Calculated properties

According to GGA-PBE, Zr$_{4}$CN$_{3}$ (Pm-3m, #221) has a density of states within about 0.2 eV of the Fermi energy of 0.299 states/eV per atom.
At the PET-OMAD-S (machine-learned potential) level, MgCd2ZnS4 (P3m1) (+1% biaxial strain in the (0001) plane) shows a volume of 23 Å3/atom.
According to LDA, ZrNbC$_{2}$ (R-3m, #166) has a volume of 12 Å3/atom.
According to GGA-PBEsol, ordered MgSe$_{0.5}$S$_{0.5}$ (P4/mmm, #123) has a calculated VBM–CBM gap of 2.1 eV.